Simulation summary

With PBE+D2, we obtain for α-trisilicon tetranitride (remark: doubtful: it includes the strain energy of another functional's geometry) an E_f of -1.2 eV atom⁻¹. Measurements on it find a formation enthalpy of -828.9 kJ/mol (α). Calculations on TaNb2P3 [Cc] with GGA-PBEsol yield an E_f of -1.1 eV atom⁻¹. With revTPSS, we obtain for Hf2ZrNbO8 [Amm2] (remark: doubtful: it includes the strain energy of another functional's geometry) an E_f of -3.2 eV atom⁻¹. Calculations on ordered NbS1.5Se0.5 [P3m1] with PET-OMat-S (machine-learned potential) (remark: doubtful: it includes the strain energy of another functional's geometry) yield an E_f of -1.0 eV atom⁻¹. With SCAN, we obtain for K5SrCaP3 [I-4m2] (remark: doubtful: it includes the strain energy of another functional's geometry) an E_f of -0.6 eV atom⁻¹. Calculations on LiBaP [P-62m] with GGA-PBE (remark: doubtful: it includes the strain energy of another functional's geometry) yield an E_f of -0.9 eV atom⁻¹. With GGA-PBEsol, we obtain for ZrTiO4 [Cmmm] (remark: doubtful: it includes the strain energy of another functional's geometry) an E_f of -3.3 eV atom⁻¹. In the lab, ZrTiO4 (Pbcn) shows a formation enthalpy of -2024.1 kJ/mol (298 K). Calculations on Ca5NiAl4P5 [P3m1] with GGA-PBE yield an E_f of -0.7 eV atom⁻¹.